monoclinic ZrO2 [P21/c], N on O's site next to interstitial H, charge -1, spin 1/2, on the O site with 3 Zr at a mean 2.09 Å, about C1 symmetry, nucleus: Zr with 7 O at 2.03 to 2.30 Å, 3.97 Å from the atom with the most spin by DD-PBE0 on HSE06 geometries (remark: hardly checked against measurements for such a metal; this charge is never the stable one; the orbital term is left out, and may be large; the isotropic part lacks core polarization) => axial hyperfine parameter b of ⁹¹Zr (defined by A∥ = a + 2b) 0.94 MHz